AgCu<sub>2</sub>NbSe<sub>4</sub> [No. 111], (0 0 1) surface plane by DFT (r2SCAN) → IP 4.5 eV
MoSn2 [P6222] by G0W0@r2SCAN → excited-electron lifetime at 2 eV from one-shot GW 8.3 fs, inelastic mean free path (IMFP) of 2 eV electrons from G₀W₀ 1.77 nm, inelastic mean free path (IMFP) of 5 eV electrons from G₀W₀ 0.8 nm, G0W0 quasiparticle lifetime of holes 2 eV below the Fermi level 6.5 fs, hot-hole inelastic mean free path λ<sub>h</sub> at 2 eV from one-shot GW 1.4 nm
K<sub>2</sub>NaInSb<sub>2</sub> [No. 64] by hybrid DFT (HSE06) → computed band gap E<sub>g</sub> 1.3 eV
antiperovskite Cr<sub>3</sub>GaN by DFT-PBEsol → shear modulus 127 GPa, elastic modulus 328 GPa
Mn<sub>2</sub>VO<sub>5</sub> [No. 15] by r2SCAN+U → ρ 4.06 g/cm³, energy above the convex hull of competing phases 35 meV/atom
TaFeSi [No. 62] by DFT (r2SCAN) → largest atomic magnetic moment 2.17 μB, magnetisation μ<sub>0M</sub> 0.00 T, magnitude of the spin polarization at the Fermi level 0.00 %, energy of the lowest non-ferromagnetic order relative to the ferromagnetic state -80 meV per magnetic atom
PrSbTe [No. 129] by DFT (r2SCAN) → hyperbolic window width ΔE 0.45 eV, chroma 14, CIELAB lightness 61, a* (+ red, − green) 5, colour coordinate b* -13, minimum principal-axis plasma energy ħω_p,min 0.98 eV
ordered Ga<sub>0.5</sub>Al<sub>0.5</sub>N [No. 156], bands: hse06, direction: fastest, kelvin: 300, field: 100, length: 50 by ensemble Monte Carlo (on r2SCAN's valleys corrected by HSE06) → electron v<sub>d</sub>,max 2.84 10⁷ cm/s, electric field to reach 90% of the maximum electron drift velocity 200 kV/cm, threshold field E<sub>th</sub> for peak electron velocity 290 kV/cm, relative decrease in electron velocity between the peak-velocity field and twice that field 32 %, v<sub>drift</sub> (electrons, F = 100 kV/cm) 2.06 10⁷ cm/s, average energy per electron in an electric field of 100 kV/cm 0.085 eV
Pd<sub>3</sub>Te<sub>4</sub> [No. 12] by r2SCAN+rVV10 → volume per atom 23 Å³ per atom
Ba<sub>3</sub>Al<sub>3</sub>N<sub>5</sub> [No. 15] by DFT (r2SCAN) → ρ 5.04 g/cm³, energy above the convex hull of competing phases 17 meV/atom, E<sub>coh</sub> 4.91 eV atom⁻¹
CsGaS<sub>2</sub>-mC16 by DD-r2SCANH with spin-orbit coupling → energy by which the lowest direct gap exceeds the band gap with the DD-r2SCANH functional 0.01 eV
Cd<sub>3</sub>BeS<sub>4</sub> [No. 31], temperature: 300 by Boltzmann equation in r2SCAN → r2SCAN direction-averaged lattice thermal conductivity κ<sub>L</sub> at room temperature 5.56 W/(m·K), lattice thermal conductivity along the least conductive direction at room temperature (BTE, r2SCAN) 4.92 W/(m·K), lattice thermal conductivity anisotropy ratio κ<sub>max</sub>/κ<sub>min</sub> at room temperature (BTE, r2SCAN) 1.22, mean fractional phonon linewidth ⟨Γ/ω⟩ at room temperature from r²SCAN 1.2 %, ratio of coherence conductivity κ<sub>c</sub> to total lattice thermal conductivity κ<sub>L</sub> at room temperature (BTE with the r2SCAN functional) 1.82 %
K2Cu3Ge5O14 [P-1] by r2SCAN+U+rVV10 → net spin moment 0.0 μB per atom
ZnAlON [No. 31] by DFT (r2SCAN) → ρ 4.62 g/cm³, energy above the convex hull of competing phases -6 meV/atom, E<sub>coh</sub> 4.86 eV atom⁻¹
Mg<sub>3</sub>MnTe<sub>4</sub> [No. 215] by DFT (r2SCAN) → shear modulus 13 GPa, elastic modulus 36 GPa
Y<sub>5</sub>Pt<sub>3</sub> [No. 193] by DFT (r2SCAN) → volume per atom 24 Å³ per atom
BeCdSn2Sb4 [I-42m], (001) surface by r2SCAN+rVV10 → γ<sub>surf</sub> 0.6 J/m²
Mo<sub>3</sub>NiB<sub>3</sub> [No. 63] by isotropic Eliashberg theory in r2SCAN → r2SCAN superconducting transition temperature from isotropic Eliashberg theory 0.2 K
ordered Ga<sub>0.2</sub>Al<sub>0.8</sub>Sb [No. 82], temperature: 300 by DFT (r2SCAN) → lattice thermal conductivity along the most conductive direction at room temperature (BTE, r2SCAN) 40.77 W/(m·K), directionally averaged lattice thermal conductivity κ<sub>l</sub> at room temperature for a monoisotopic composition (Peierls–Boltzmann equation, r2SCAN) 41.15 W/(m·K), τ<sub>4ph</sub>⁻¹/τ<sub>tot</sub>⁻¹ for heat-carrying modes (r2SCAN-BTE, T = 300 K) 14.3 %, MFP below which phonons contribute 50% of κ<sub>lat</sub> at room temperature (r²SCAN, BTE) 787.9 nm, lattice thermal conductivity along the a axis at room temperature from the Boltzmann transport equation with r2SCAN 40.77 W/(m·K), BTE-calculated b-direction phonon thermal conductivity κ<sub>ph</sub> at room temperature in r2SCAN 40.77 W/(m·K)
ordered Ba<sub>0.75</sub>Sr<sub>0.25</sub>MoO<sub>4</sub> [No. 1] by AMSET without the carriers' screening of phonons (r2SCAN's bands fitted to HSE06's, with spin-orbit coupling) → AMSET electron drift mobility at T = 900 K 0.0 cm²/(V s), maximum n-type power factor at 900 K (AMSET) 0.4 μW/(cm K²), S (AMSET, n<sub>e</sub> = 10¹⁹ cm⁻³, T = 900 K) -579 μV/K, peak n-type ZT at 900 K with an assumed lattice thermal conductivity 0.03, electron drift mobility along the second-best axis at T = 900 K from AMSET 0.0 cm²/(V s), intrinsic electron–polar-phonon scattering rate at 900 K 2015.7 per ps
Ti<sub>3</sub>WC<sub>4</sub> [No. 221] by the Boltzmann equation for a metal (r2SCAN, scaled by Ziman's formula, with PBEsol's spin-orbit correction) → r2SCAN Ziman electron-phonon resistivity at 77 K, SOC-corrected where applicable 3.94 μΩ cm
Ti2NbSb [P4/mmm] by DFT (r2SCAN) → volume per atom 18 Å³ per atom
Sc5P3 [P63/mcm] by r2SCAN+rVV10 (remark: the magnetic order is undecided) → net spin moment 0.0 μB per atom
Li<sub>4</sub>Ni<sub>3</sub>Ti<sub>3</sub>Sb<sub>2</sub>O<sub>16</sub> [No. 8] by r2SCAN+U → volume per atom 10 Å³ per atom
CaAu<sub>2</sub>O<sub>4</sub> [No. 88] by DFT (r2SCAN) → r2SCAN λ<sub>ep</sub> at 0.05 e⁻/atom doping 0.484, r2SCAN logarithmically averaged phonon energy ħω_log with 0.05 added electrons per atom 22.7 meV, anisotropic T<sub>c</sub> at a doping of 0.05 electrons per atom (r2SCAN) 3.6 K, T<sub>c</sub> at 0.05 e/atom electron doping (r2SCAN) 2.3 K
CaV<sub>2</sub>O<sub>5</sub> [No. 59] by hybrid DFT (HSE06) (remark: without scattering by spins) → phonon thermal conductivity along a at room temperature from the BTE with HSE06 force constants 6.99 W/(m·K), lattice thermal conductivity along the b axis at room temperature from the Boltzmann transport equation with HSE06 5.87 W/(m·K), κ<sub>L</sub> along c at room temperature (HSE06, phonon BTE) 3.59 W/(m·K), direction-averaged LTC in the isotopically pure limit at room temperature (phonon BTE at the HSE06 level) 5.51 W/(m·K), largest principal value of the lattice thermal conductivity tensor at room temperature (HSE06, phonon BTE) 6.99 W/(m·K)
SrPtSn [No. 62] by DFT (r2SCAN) → ρ 9.11 g/cm³, energy above the convex hull of competing phases -36 meV/atom, E<sub>coh</sub> 4.51 eV atom⁻¹, DOS(E<sub>F</sub>) 0.39 per eV per atom
Ba3IrN3 [P63/m], (0001) surface by r2SCAN+rVV10 → electron work function 2.6 eV
Y5Ga3 [P63/mcm] by DFT (r2SCAN) → ρ 5.11 g/cm³, energy above the convex hull of competing phases 29 meV/atom, E<sub>coh</sub> 4.24 eV atom⁻¹, DOS(E<sub>F</sub>) 0.90 per eV per atom
Ga2TiO5 [Cmcm] by r2SCAN, harmonic → frequency of the lowest-lying optic mode at the Brillouin-zone centre (r²SCAN, imaginary taken as negative) 85 1/cm, frequency of the top phonon branch at Γ at the r2SCAN level, ignoring LO-TO splitting 841 1/cm, r2SCAN frequency of the softest cell-doubling mode (imaginary shown as negative) -22 1/cm, r²SCAN minimum phonon frequency (negative if imaginary, otherwise set to 0) -22 1/cm, maximum phonon frequency (r2SCAN) 871 1/cm
half-Heusler ScNiBi by hybrid DFT (HSE06) → computed direct band gap 1.33 eV
BaRh2Si9 [C2/c] by DFT (r2SCAN) → shear modulus 79 GPa, elastic modulus 194 GPa